Compound  Symmetry  Theory  Largest atomic moment [μB]  Magnetisation [T]  Size of the spin polarisation at Fermi level [%]  Lead of parallel spins over the best other order [meV per magnetic atom]
PtCo3C  Pm-3m, no. 221  r2SCAN  1.72  1.20  53  66